Simulation summary

crystal & system & theory & remark & result \\
\hline
amorphous HfO2 with 6.7 OH per nm² & reaction C8H11O2Si* + H* → C6H6 + C2H6O2Si* at a full inhibitor layer of trimethoxy(phenyl)silane (bound by SiPh(OMe)3 + H* → SiC8H11O2* + CH4O; 2.5 per nm²), 1.19 nm² cell & transition-state theory on optB88-vdW//r²SCAN+rVV10 & r2SCAN+rVV10 missed its lab check on layers' densities and losses; one patch of a glass that a learned potential made; other bonds change too; the loss may only thin the layer; with estimated vibrations & log10 of the net rate per site in s⁻¹, ignoring competing reactions (150 °C) -8.0; log10 of the net rate per site in s⁻¹, ignoring competing reactions (250 °C) -4.0; log10 of the net rate per site in s⁻¹, ignoring competing reactions (350 °C) -1.3; log10 of the net rate per site in s⁻¹, ignoring competing reactions (450 °C) 0.7 \\
amorphous WO$_{3}$ with 4.1 OH/nm² (model of the native oxide on W) & reaction MoO2(acac)2 → MoO2(acac)* + acac* (MoO2(acac)2 = bis(acetylacetonato)dioxomolybdenum), 1.46 nm² cell & r²SCAN+rVV10 & this method missed its lab check on barriers; a higher saddle may lie on the way; an approximate top, which may be no true saddle; one patch of a glass that a learned potential made & activation barrier (from the adsorbed state) 0.90 eV; transition-state energy (relative to the separated reactants) -0.61 eV \\
pristine Ru(0001) & reaction Ru(tmm)(CO)3 → C7H5O3Ru* + H* (by C-H scission; Ru(tmm)(CO)3 = tricarbonyl(trimethylenemethane)ruthenium) at a full inhibitor layer of imidazole (bound by imidazole → C3H3N2* + ½ H2; 4.4 per nm²), less one molecule per cell,, 1.57 nm² cell, gas at 10 Pa & transition-state theory on optB88-vdW//r²SCAN+rVV10 & not checked against measurements; the top may be a constrained point on the way into the layer; with estimated vibrations & Arrhenius activation energy of the reaction from the adsorbed state (250 °C) 0.75 eV; log10 of the rate constant of the reaction from the adsorbed state in s⁻¹ (250 °C) 5.3; log10 of the reverse rate constant in s⁻¹ (250 °C) 5.7; log10 of the reaction probability per collision (250 °C) -4.9 \\
pristine Cu(111) & AlCl3 adsorbed on a full inhibitor layer of aniline (bound by aniline → C6H6N* + ½ H2; 5.4 per nm²), less one molecule per cell,, 1.48 nm² cell & optB88-vdW//r²SCAN+rVV10 & not checked against measurements; it binds more strongly between the inhibitors & molecular adsorption energy (negative if bound) -1.02 eV \\
bare cubic TaN(100), distorted & HfCl4 adsorbed on a full inhibitor layer of aniline (bound by aniline → C6H6N* + ½ H2; 3.9 per nm²), less one molecule per cell,, 1.54 nm² cell & transition-state theory on rev-vdW-DF2//r²SCAN+rVV10 & not checked against measurements; its electronic state is in doubt; the ideal slab's distortion is peculiar to this cell; with estimated vibrations & Arrhenius activation energy of molecular desorption (250 °C) 2.45 eV; log10 of the rate constant of molecular desorption in s⁻¹ (150 °C) -11.2; log10 of the rate constant of molecular desorption in s⁻¹ (250 °C) -5.6; log10 of the rate constant of molecular desorption in s⁻¹ (350 °C) -1.9 \\
pristine Co(0001) & reaction CoCp(CO)2 → Co(C5H5)(CO)* + CO* (CoCp(CO)2 = dicarbonyl(cyclopentadienyl)cobalt) at a full inhibitor layer of (dimethylamino)trimethylsilane (bound by SiMe3(NMe2) → SiC5H14N* + ½ H2; 2.0 per nm²), 1.47 nm² cell & rev-vdW-DF2//r²SCAN+rVV10 & not checked against measurements & reaction energy (from the separated reactants to the adsorbed products) -1.62 eV \\
amorphous Si3N4 with 4.3 NH2 and 4.3 NH per nm², carrying the product of Mo(MeCp)(CO)2(NO) → Mo(MeCp)(CO)(NO)* + CO & H2 adsorbed, 1.16 nm² cell & r²SCAN+rVV10 & not checked against measurements; one patch of a glass that a learned potential made; the reference surface relaxed to a lower form; the slab has a lower form & molecular adsorption energy (negative if bound) -0.09 eV \\
Ru(chd)(CO)$_{2}$*-decorated amorphous Al$_{2}$O$_{3}$ (7.2 OH per nm²), made by Ru(chd)(CO)$_{3}$ → Ru(chd)(CO)$_{2}$* + CO & reaction Ru(chd)(CO)2* + H2 → Ru(chd)(CO)2(H2) (which leaves the surface), 1.11 nm² cell & optB88-vdW//r²SCAN+rVV10 & not checked against measurements; one patch of a glass that a learned potential made; the saddle may be that of another motion; the slab has a lower form & activation barrier (from the adsorbed state) 0.68 eV; transition-state energy (relative to the separated reactants) 0.56 eV \\